Simulation summary

formula	space group	system	functional	remark	conduction-band effective mass [mₑ]
rhombohedral AlGaMgO4	R3m	-	vdW-DF-C09	-	0.30
HfSnSi2O8	I-4m2	-	DFT-PBEsol	-	0.40
orthorhombic YTlOSe	Pmm2	-	DFT-PBE	-	0.45
hexagonal In2GaAlO6	P-6m2	-	DFT-PBEsol	-	0.23
rhombohedral InGa3AlP5	R3m	+0.75% biaxial strain in the (0001) plane	DFT-PBEsol	-	0.16
Ge4S3Se5	C2	-1% biaxial strain in the (001) plane	DFT-r2SCAN	-	1.44
CaPbZr2O6	P4/mmm	-	DFT-PBEsol	doubtful	0.45
In2Al3P3As2	R3m	+1.6% biaxial strain in the (0001) plane	DFT-PBEsol	-	0.10